Computed values

According to SCAN, AuNiPb2 [P-3m1] (-2.4% (10-10) biaxial strain) has an average DOS within approximately ±0.2 eV of the Fermi level of 0.481 states/eV per atom and an average Fermi velocity of 7.918 10⁵ m/s.
According to HSEsol, ClCsO3 [R3m] has a calculated band gap of 7.23 eV.